Simulation summary

aluminium nitride (AlN), C substituting for N adjacent to Hf substituting for Al (C_N–Hf_Al), charge -1, spin 1/2, about Cs symmetry, nucleus: Al with 4 N at 1.85 to 1.90 Å, 5.32 Å from the atom with the most spin, mean of 2 alike / PBEsol on HSE06 geometries (remark: the sign means little, as η is near 1) / ²⁷Al CQ 2.78 MHz
alpha-aluminium oxide (R3̄c, #167), C substituting for O adjacent to La substituting for Al (C_O–La_Al), charge +1, spin 1/2, about C1 symmetry, nucleus: Al with 5 O at 1.83 to 1.98 Å and 1 C at 2.26 Å, 2.26 Å from the atom with the most spin / PBEsol on HSE06 geometries (remark: this charge is never the stable one) / ²⁷Al CQ -2.72 MHz / Voronoi spin population of the atom 0.059 electrons